Computed values

Task: estimate the r2SCAN result for a Hf atom occupying a Zr lattice site (Hf_Zr) in Zr-Ag-Cu compound ZrAgCu [P-6m2] (1 in 12).
Answer: substitution energy E_sub 0.21 eV

Q: What does r2SCAN give for a Sn atom occupying a Hf lattice site (Sn_Hf) in hafnium tantalum nitride (HfTa2N) [P4/nmm] (1 in 8) (remark: doubtful)?
A: The substitution energy E_sub is 5.27 eV.

Task: estimate the HSE06 result for a Si atom occupying a C lattice site (Si_C) in scandium carbide (Sc2C) [P-3m1] (1 in 9).
Answer: substitution energy E_sub 1.89 eV

Q: What does OFR2 give for an In atom occupying an Al lattice site (In_Al) in MoSi2-type Cr2Al (1 in 9) (remark: doubtful: it includes the strain energy of another functional's geometry)?
A: The substitution energy E_sub is 1.45 eV.

Task: estimate the LDA result for a Mo atom occupying a W lattice site (Mo_W) in tungsten iridium oxide (WIrO6) [Fm-3m] (1 in 4) (remark: doubtful: it includes the strain energy of another functional's geometry).
Answer: substitution energy E_sub 0.95 eV

Task: estimate the LDA result for a Ti atom occupying a vanadium lattice site (Ti_V) (site 1 of 2) in Ta-V-Mo compound TaV3Mo4 [Pmmm] (1 in 12) (remark: doubtful: it includes the strain energy of another functional's geometry).
Answer: substitution energy E_sub 0.17 eV

Task: estimate the MACE-MPA-0+D3(BJ) (machine-learned potential) result for Br substituting for O in BeO [P42/mnm] (1 in 32).
Answer: substitution energy E_sub 7.61 eV

Task: estimate the r2SCAN+SOC result for a Sn atom occupying an Al lattice site (Sn_Al) in Ag-Al compound Ag7Al [Fm-3m] (1 in 4) (remark: doubtful: it includes the strain energy of another functional's geometry).
Answer: substitution energy E_sub 0.24 eV